Within DFT (r2SCAN), Ge on the Sn site (GeSn) in stannite Cu₂CoSnSe₄ (on 1 of 4 sublattice sites) is found to have a total spin magnetic moment of the cell of 0.000 Bohr magnetons and a largest local magnetic moment (spin contribution) of 2.314 Bohr magnetons.
Within TM, N on the O site (NO) (2-fold site) in Ca₃Ga₂O₆ (I4/mmm) (x_N = 16.7%) is found to have a total spin magnetic moment of the cell of 1 Bohr magnetons and a largest local magnetic moment (spin contribution) of 0.564 Bohr magnetons.
Within MGGAC, a neutral missing Br atom (VBr) in orthorhombic TlBr (24 atoms/cell) is found to have a total spin magnetic moment of the cell of 0.997 Bohr magnetons and a largest local magnetic moment (spin contribution) of 0.104 Bohr magnetons.
A neutral missing Ge atom (VGe) (site 1 of 3) in SnGe₃Si₁₂ (P1) (48 atoms/cell) was studied in DFT (PBEsol) (remark: doubtful), where its total spin magnetic moment of the cell equals 0.136 Bohr magnetons and its largest local magnetic moment (spin contribution) equals 0.018 Bohr magnetons.
Within r2SCAN+D4, a neutral Hg vacancy in MgCd2HgS4 (Pm) (32-atom cell) (remark: doubtful: the moment doesn't fit the electron count, so bands are partly filled on this k-mesh) is found to have a total spin magnetic moment of the cell of 1.884 Bohr magnetons and a largest local magnetic moment (spin contribution) of 0.234 Bohr magnetons.
Within rVV10, Rh on the Zr site (RhZr) in ZrS₃ (P2₁/m) (on 1 of 8 sublattice sites) is found to have a total spin magnetic moment of the cell of 1 Bohr magnetons and a largest local magnetic moment (spin contribution) of 0.177 Bohr magnetons.
P on the Se site (PSe) (site 1 of 3) in K₂GeSe₃ (P1̄) (on 1 of 18 sublattice sites) was studied in r2SCAN+rVV10, where its total spin magnetic moment of the cell equals 1 Bohr magnetons and its largest local magnetic moment (spin contribution) equals 0.418 Bohr magnetons.
Te on the Mo site (TeMo) in wolframite-type NiMoO₄ (on 1 of 4 sublattice sites) was studied in DFT (r2SCAN) (remark: not the ground state), where its total spin magnetic moment of the cell equals 8 Bohr magnetons and its largest local magnetic moment (spin contribution) equals 1.665 Bohr magnetons.
S substituting for Br (next to 2 Be) in CsBeBr3 (Cmc21) (1 in 18) was studied in GAM, where its total spin magnetic moment of the cell equals 1 Bohr magnetons and its largest local magnetic moment (spin contribution) equals 0.486 Bohr magnetons.
Within DFT (PBEsol), a neutral missing Al atom (VAl) in InAl₂As₃ (Cmc2₁) (36 atoms/cell) (remark: doubtful) is found to have a total spin magnetic moment of the cell of 0.469 Bohr magnetons and a largest local magnetic moment (spin contribution) of 0.073 Bohr magnetons.
Within TASK, a neutral missing Al atom (VAl) (site 3 of 5) in GaAl₇N₈ (Amm2) (48 atoms/cell) (remark: doubtful) is found to have a total spin magnetic moment of the cell of 1.002 Bohr magnetons.
Within r2SCAN+rVV10, Nb substituting for Hf in MnHfF6 (R-3) (1 in 4) (remark: doubtful: it relaxed to a cell whose proportions differ from the given one's by over 8%) is found to have a total spin magnetic moment of the cell of 21 Bohr magnetons and a largest local magnetic moment (spin contribution) of 4.432 Bohr magnetons.
Al on the vanadium site (Al_V) in Ni₃V₂O₈ (Cmce) (on 1 of 4 sublattice sites) was studied in r2SCAN+rVV10, where its total spin magnetic moment of the cell equals 10 Bohr magnetons and its largest local magnetic moment (spin contribution) equals 1.614 Bohr magnetons.
Sb on the Se site (SbSe) in a sheet of MoSSe (on 1 of 12 sublattice sites) was studied in r2SCAN+D3(BJ)-ATM, where its total spin magnetic moment of the cell equals 1 Bohr magnetons and its largest local magnetic moment (spin contribution) equals 0.218 Bohr magnetons.
Be on the B site (BeB) in CdB₂GeO₆ (R3̄) (on 1 of 8 sublattice sites) was studied in DFT (PBEsol), where its total spin magnetic moment of the cell equals 0.998 Bohr magnetons and its largest local magnetic moment (spin contribution) equals 0.135 Bohr magnetons.
Within hybrid DFT (HSE06), B on the C site (BC) in RbCuC₂ (P4₂/mmc) (on 1 of 16 sublattice sites) is found to have a total spin magnetic moment of the cell of 1 Bohr magnetons and a largest local magnetic moment (spin contribution) of 0.193 Bohr magnetons.